| Compound | Symmetry | Theory | Remark | Energy of mixing from Ga3PAs2 and Al3PAs2 in the P3m1 structure [meV/atom] |
|---|---|---|---|---|
| Al2GaPAs2 | P1 | r²SCAN | doubtful: it includes the strain energy of another functional's geometry | 2.544 |